Simulation summary

* Al5 Ga3 In2 N10 in No. 6: MACE-MPA-0+D3(BJ) (machine-learned potential) polycrystalline shear modulus in the Voigt-Reuss-Hill approximation 135.0 GPa, E_Hill 338.9 GPa, maximum zone-centre vibrational frequency of the computational cell 712.0 cm⁻¹, mixing enthalpy with respect to R-3m InAl₄N₅ and R-3m InGa₄N₅ 20.55 meV/atom, Poisson's ratio (Voigt–Reuss–Hill average) 0.255, polycrystalline P-wave velocity 8.112 km s⁻¹
* Li4 O4 Si1 in No. 63: MACE-MPA-0 (machine-learned potential) polycrystalline shear modulus in the Voigt-Reuss-Hill approximation 53.91 GPa, E_Hill 134.4 GPa, maximum zone-centre vibrational frequency of the computational cell 870.9 cm⁻¹, Poisson's ratio (Voigt–Reuss–Hill average) 0.247, polycrystalline P-wave velocity 8.286 km s⁻¹, polycrystalline shear wave velocity 4.805 km s⁻¹ [lab value: Li4 O4 Si1 (P21/m): Young's modulus 138 GPa (ceramic), Poisson's ratio 0.24 (polycrystal, 293 K, 10% porosity)]
* Ta3W3C5 in Cm: PET-OMAD-S (machine-learned potential) polycrystalline shear modulus in the Voigt-Reuss-Hill approximation 173.4 GPa, E_Hill 442.0 GPa, maximum zone-centre vibrational frequency of the computational cell 743.3 cm⁻¹, Poisson's ratio (Voigt–Reuss–Hill average) 0.274, polycrystalline P-wave velocity 5.979 km s⁻¹, polycrystalline shear wave velocity 3.334 km s⁻¹
* Fe3 Ge1 Hf3 Pb2 in No. 174: SevenNet-0 (machine-learned potential) polycrystalline shear modulus in the Voigt-Reuss-Hill approximation 12.60 GPa, E_Hill 36.31 GPa, maximum zone-centre vibrational frequency of the computational cell 273.2 cm⁻¹, Poisson's ratio (Voigt–Reuss–Hill average) 0.441
* Ge2 Ni1 Ru1 in No. 4: PET-OMat-S (machine-learned potential) polycrystalline shear modulus in the Voigt-Reuss-Hill approximation 61.11 GPa, E_Hill 161.8 GPa, Poisson's ratio (Voigt–Reuss–Hill average) 0.324, polycrystalline P-wave velocity 5.050 km s⁻¹, polycrystalline shear wave velocity 2.578 km s⁻¹, elastic Debye temperature θD 358.8 K
* N5 Sc4 Y1 in No. 12: PET-OMAD-S (machine-learned potential) polycrystalline shear modulus in the Voigt-Reuss-Hill approximation 148.6 GPa, E_Hill 353.7 GPa
* Cl1 Fe1 P1 in No. 31: DFT (PBE) polycrystalline shear modulus in the Voigt-Reuss-Hill approximation 57.18 GPa, E_Hill 139.6 GPa, Poisson's ratio (Voigt–Reuss–Hill average) 0.221, polycrystalline P-wave velocity 6.045 km s⁻¹, polycrystalline shear wave velocity 3.618 km s⁻¹
* Hg4 S2 Se1 Te1 in No. 6: Stillinger-Weber (force field) polycrystalline shear modulus in the Voigt-Reuss-Hill approximation 19.08 GPa, E_Hill 51.39 GPa, maximum zone-centre vibrational frequency of the computational cell 339.8 cm⁻¹, mixing enthalpy with respect to Pmn21 Hg₂SSe and Pmn21 Hg₂STe 2.591 meV/atom, Poisson's ratio (Voigt–Reuss–Hill average) 0.347, polycrystalline P-wave velocity 3.184 km s⁻¹
* Ca1 Mn2 Se4 in No. 227: MACE-MPA-0 (machine-learned potential) (remark: not the ground state) polycrystalline shear modulus in the Voigt-Reuss-Hill approximation 6.21 GPa, E_Hill 18.01 GPa, elastic stiffness constant C11 60.76 GPa, elastic stiffness constant C12 59.11 GPa, elastic stiffness constant C44 16.95 GPa, maximum zone-centre vibrational frequency of the computational cell 242.4 cm⁻¹
* C1 N5 Zr6 in No. 12: MACE-MPA-0 (machine-learned potential) polycrystalline shear modulus in the Voigt-Reuss-Hill approximation 145.4 GPa, E_Hill 365.2 GPa
* Al1 Cu2 In1 O4 in No. 164: MACE-MPA-0 (machine-learned potential) polycrystalline shear modulus in the Voigt-Reuss-Hill approximation 42.74 GPa, E_Hill 115.6 GPa, elastic stiffness constant C11 172.8 GPa, elastic stiffness constant C12 81.48 GPa, elastic stiffness constant C13 87.89 GPa, elastic stiffness constant C33 378.4 GPa
* Cd2 Pb2 S3 Se1 in No. 139: MACE-MPA-0 (machine-learned potential) polycrystalline shear modulus in the Voigt-Reuss-Hill approximation 24.56 GPa, E_Hill 63.55 GPa, maximum zone-centre vibrational frequency of the computational cell 217.7 cm⁻¹, Poisson's ratio (Voigt–Reuss–Hill average) 0.294, polycrystalline P-wave velocity 3.516 km s⁻¹, polycrystalline shear wave velocity 1.899 km s⁻¹